With HSE06, we obtain for a Ga atom (bonded to 1 N at 1.89 Å and 4 O at 1.91 to 2.15 Å; bonded to the added N; 1.0 Å into the amorphous InGaZnO4 from the interface) at an O vacancy with added N (charge -1; 0.1 Å into the amorphous InGaZnO4 from the interface) in a stack of amorphous InGaZnO4 with an amorphous Al2O3 overlayer (remark: one small model of the interface; includes a wider rearrangement of the stack) a ground-state intrinsic atomic orbital charge q_IAO of Ga of 0.99 e.
Calculations on a Ga atom (bonded to 1 O at 1.90 Å and 3 N at 1.94 to 1.95 Å; 0.9 Å into the GaN from the interface at the Ga face (0001) of GaN) in a stack of Al2O3/GaN(0001) with HSE06 (remark: one small model of the interface; the glass has partly ordered) yield a ground-state intrinsic atomic orbital charge q_IAO of Ga of 0.94 e.